Q: What does r2SCAN+rVV10 give for the (001) surface plane of UB₁₂ (uranium boride) [#225] (t_film = 3.7 Å)?
A: The density of states within about 0.2 eV of the Fermi level is 0.589 states/eV per atom.

Task: estimate the PBEsol result for Rh2Pd [I4/mmm].
Answer: density of states within about 0.2 eV of the Fermi level 1.732 states/eV per atom, mean Fermi velocity 3.453 10⁵ m/s, shear modulus (Hill average) 119.0 GPa, Young's modulus (Hill average) 309.5 GPa, elastic constant C11 427.6 GPa and elastic constant C12 152.1 GPa

Task: estimate the r2SCAN+SOC result for In4GaTe5 [Immm] (remark: doubtful).
Answer: density of states within about 0.2 eV of the Fermi level 0.446 states/eV per atom

Task: estimate the r2SCAN+rVV10 result for the (11-20) surface of BaNi3 [R-3m] (10.2 Å film) (remark: doubtful: the cells may be in different spin or electronic states, so their differences needn't come from the stated change).
Answer: density of states within about 0.2 eV of the Fermi level 1.095 states/eV per atom

Task: estimate the r²SCAN result for intermetallic PtPdNi₂ [#166].
Answer: density of states within about 0.2 eV of the Fermi level 0.974 states/eV per atom, spin polarisation near the Fermi level -39.11 % and largest spin moment on one atom 0.983 μB

Task: estimate the LDA (VWN) result for the intermetallic Mg₃Gd (110) surface [#225] (t_film = 5.1 Å) (remark: not the ground state).
Answer: density of states within about 0.2 eV of the Fermi level 1.302 states/eV per atom, spin polarisation near the Fermi level -30.69 % and largest spin moment on one atom 6.992 μB

Q: What does PBEsol give for the intermetallic Ni₃In₂ (101̄1) surface [#194] (t_film = 8.5 Å)?
A: The density of states within about 0.2 eV of the Fermi level is 0.618 states/eV per atom.

Q: What does r²SCAN give for intermetallic Ta₈Pt [#69]?
A: The density of states within about 0.2 eV of the Fermi level is 0.832 states/eV per atom.

Q: What does optB86b-vdW give for the intermetallic VMnRuCo (110) surface [#216] (t_film = 8.2 Å) (remark: doubtful)?
A: The density of states within about 0.2 eV of the Fermi level is 1.056 states/eV per atom, the spin polarisation near the Fermi level is 11.82 % and the largest spin moment on one atom is 3.548 μB.

Q: What does r2SCAN+SOC give for TiNb2Mo6 [P-1]?
A: The density of states within about 0.2 eV of the Fermi level is 0.636 states/eV per atom.

Q: What does vdW-DF3-opt2 give for Ba2Pd6GaAs [R-3m]?
A: The density of states within about 0.2 eV of the Fermi level is 0.327 states/eV per atom.

Task: estimate the r²SCAN result for the (100) surface plane of TaNb₂As (tantalum niobium arsenide) [#82] (t_film = 10.3 Å).
Answer: density of states within about 0.2 eV of the Fermi level 0.716 states/eV per atom

Q: What does r2SCAN+D3(BJ)-ATM give for the (110) surface of WRuGe2 [Fm-3m] (8.6 Å film)?
A: The density of states within about 0.2 eV of the Fermi level is 0.848 states/eV per atom.

Task: estimate the HSE06 result for intermetallic Ir₇Rh₂ [#162].
Answer: density of states within about 0.2 eV of the Fermi level 0.774 states/eV per atom

Q: What does PBEsol give for the (110) surface of Heusler Co2MnGa [Fm-3m] (8.0 Å film)?
A: The density of states within about 0.2 eV of the Fermi level is 1.001 states/eV per atom, the spin polarisation near the Fermi level is 19.14 % and the largest spin moment on one atom is 3.044 μB.

Q: What does HSE06 give for the intermetallic Ni₃Au₂CuSn₆ (101̄0) surface [#164] (t_film = 10.6 Å)?
A: The density of states within about 0.2 eV of the Fermi level is 0.408 states/eV per atom.